WN (#221), vanadium interstitial defect by RPBE on r2SCAN geometries → μ(V) 0.51 Bohr magnetons
Cu (#225), interstitial N paired with V substituting for Cu, 108-site supercell, pair separation 1.76 Å, 4 common host neighbors, N coordinated by 5 Cu by DFT (r2SCAN) → μ(V) 1.10 Bohr magnetons, μ(N) 0.08 Bohr magnetons